Calculated properties

Crystal; Space group; Case; Theory; Remark; Result
ZnY2GeO6; R-3; -; DFT (r2SCAN); -; average electron effective mass 0.51 mₑ
intermetallic AlNb2W3; P4/mmm; -; DFT (LDA); -; mean density of states in a window of roughly ±0.2 eV centred on EF 0.723 states/eV per atom
cadmium yttrium selenide CdY4Se7; Cm; -; PET-OMat-S (machine-learned potential); -; bulk modulus K 60 GPa
Ba5SrZn2; I4/mmm; -; DFT-PBEsol; -; "longitudinal wave speed cL in a polycrystal 2.520 km/s; polycrystalline shear wave velocity 1.525 km/s; Debye temperature from elastic constants 142.3 K"
SrPdP; P-6m2; -; DFT-PBEsol; -; bulk modulus K 83 GPa
Ti2PtAl3; Cmmm; -; hybrid DFT (HSE06); without LO-TO splitting; maximum zone-center phonon frequency (no LO-TO splitting) 362 cm⁻¹
TiAg; Pm-3m; -; TPSS; -; "mean density of states in a window of roughly ±0.2 eV centred on EF 0.843 states/eV per atom; mean carrier speed at the Fermi energy 3.070 10⁵ m/s; spin polarization near EF -0.01 %; maximum spin magnetic moment on a single atom 0.721 μ_B"
intermetallic Mn2Fe2Ni; I4mm; uniaxial [001] strain of +1%, laterally clamped; DFT-PBEsol; "doubtful; without LO-TO splitting"; maximum zone-center phonon frequency (no LO-TO splitting) 306 cm⁻¹
ordered In0.6Ga0.4Bi; R3m; -; PET-OMAD-S (machine-learned potential); -; heat of formation 0.1 eV/atom
Pt2Mo-type VNi2; Immm; uniaxial [001] strain of +1%; DFT (r2SCAN); without LO-TO splitting; maximum zone-center phonon frequency (no LO-TO splitting) 278 cm⁻¹
intermetallic MoPt2Au2; P-3m1; -; rev-vdW-DF2; -; heat of formation -0.1 eV/atom
intermetallic K4BeBi2; R-3m; -; r2SCAN+SOC; -; theoretical electronic band gap 0.5 eV
Mg3Zn2S3Se2; R3m; uniaxial [1-100] strain of -2.25%, laterally clamped; DFT-PBEsol; -; "mean nearest-neighbour distance 2.376 Å; minimum distance from Mg to its nearest neighbors 2.414 Å; longest Mg bond length in the first coordination shell 2.563 Å"
lithium calcium antimonide Li4CaSb2; R-3m; -; hybrid DFT (HSE06); -; theoretical minimum direct band gap 2.179 eV
intermetallic Sr2Al3; Fdd2; in the Ca2Al3 lattice; DFT-PBEsol; -; electrical resistivity at 300 K 103 uOhm cm
La2Y2PSbBi2; P2/m; -; DFT (r2SCAN); -; heat of formation -1.4 eV/atom
strontium cadmium oxide Sr2CdO3; Imm2; -; DFT-PBEsol; -; average volume per atom 16 Å^3/atom
Rb2AcBiS4; P2/m; at 2 GPa; DFT-PBEsol; -; average volume per atom 29 Å^3/atom
Mg7Se6Te; R3m; -; DFT (r2SCAN); -; theoretical electronic band gap 2.1 eV
titanium hafnium boride TiHf2B6; P6/mmm; -; WC; -; heat of formation -1.1 eV/atom
intermetallic FeZnAl; Fmm2; -; DFT (LDA); -; "mean density of states in a window of roughly ±0.4 eV centred on EF 0.803 states/eV per atom; spin polarization near EF -34.42 %; maximum spin magnetic moment on a single atom 0.414 μ_B"
cesium rubidium gold bromide Cs2Rb2AuBr3; Cmmm; -; DFT (r2SCAN); -; "lattice constant a 10.08 Å; b 14.33 Å; c-axis length 5.030 Å; calculated density 3.991 g/cm³; mean nearest-neighbour distance 3.553 Å; mean interatomic distance between bromine and its 6 nearest neighbouring atoms 3.567 Å"
Ga3AlPAs3; Pmm2; +1.5% biaxial strain in the (001) plane, other dimensions held; hybrid DFT (HSE06); -; theoretical minimum direct band gap 1.712 eV
cadmium mercury zinc sulfide CdHgZn4S6; P3m1; -; hybrid DFT (HSE06); -; "lattice constant a 3.935 Å; c-axis length 19.52 Å; calculated density 4.866 g/cm³; mean nearest-neighbour distance 2.390 Å"